Calculated properties

r²SCAN+rVV10 predicts that the reaction HfI4 → HfI3* + I* at a full inhibitor layer of 3-hexyne (bound by hexyne → C6H9* + ½ H2; 2.7 per nm²) on bare Cu(111) (1.48 nm² cell) (remark: the inhibitors move aside, over an unknown barrier) has a reacting Hf-I distance at the transition state of 3.98 Å and a reacting I-Cu distance at the transition state of 2.82 Å.